DFT results

rVV10 run on CuAgN2C2O2 (C2/m, no. 12) finished: formation energy = 0.27 eV/atom
LDA run on LaIrGe3 (I4mm, no. 107) finished: formation energy = -0.77 eV/atom
MACE-MPA-0 (machine-learned potential) run on Ir2InPb (P4/mmm, no. 123) finished: formation energy = 0.27 eV/atom
r²SCAN run on Ca2Ag3Au3Ga4 (Imm2, no. 44) finished: formation energy = -0.39 eV/atom